Computed values

Within RPBE on rescaled r²SCAN geometries, a free-standing (111) slab, 1.55 nm thick, of NiSi2 [Fm-3m, No. 225] (15-atomic-layer slab, both surfaces Si-terminated, unrelaxed spacing of 0.78 Å to the subsurface Ni layer, T = 300 K, transport along [10-1]) (remark: not checked against measurements) is found to have a G_ball/W of 10.1 G₀/nm, a conductance per unit cross-section in the ballistic limit of 0.496 ×10¹⁵ S/m², an area-normalized ballistic conductance relative to bulk of 0.833 and a relative conductivity σ/σ_bulk (constant-τ approximation, same τ for both) of 0.676.

Within LAK on r²SCAN geometries, an O atom (bonded to 3 In and 1 Ga; 2.49 Å from the defect) at an O vacancy (charge +2; the missing O was bonded to 3 In; nearest metals In at 2.2 Å, In at 2.2 Å, In at 2.7 Å, In at 3.4 Å and In at 3.6 Å) in amorphous In-Ga-Zn oxide (In:Ga:Zn = 3:1:1) (remark: such values missed their lab check; a learned potential made the glass; includes a lasting rearrangement of the glass) is found to have a ¹⁷O quadrupolar coupling constant C_Q of -1.50 MHz.